[GGA-PBE] ordered Sc0.25Al0.25In0.5N (P2/m, No. 10), superlattice with 1/1 periodicity: heat of formation = -0.5 eV atom⁻¹